Computed values

crystal, space group, system, functional, electron affinity χ [eV]
double perovskite Sr2YbSbO6, -, "(001) surface plane, O-terminated, with 2 Sr beneath, from the bulk band edges", DFT (r2SCAN), 2.84
Ba2Mn2OSe2F2, I4/mmm, "(001) surface plane, terminated by a half-occupied layer of Se, with Ba beneath, from the bulk band edges", DFT (r2SCAN), 3.62